Computed values

As4 O1 S1 Se4 [No. 8]; rVV10 (remark: doubtful: the cell and its end members may not have kept one structure); enthalpy of mixing ΔH_mix from the C2/m end members As2SSe2 and As2OSe2: 21.77 meV/atom